First-principles data

1. Co2FeO4 (Imma): r²SCAN bulk modulus 202 GPa
2. V5C2 (C2/m, monoclinic), (1 5 2) slab: r²SCAN specific surface energy 3.09 J/m^2
3. CuCdAuSiTe4 (I-4, tetragonal): r²SCAN+rVV10 density 6.55 g/cm3, energy above the lowest-energy combination of other phases 46 meV atom⁻¹, cohesive energy Ec 3.17 eV atom⁻¹
4. Pd2B (Pnnm): r²SCAN magnetic moment 0.00 μ_B/atom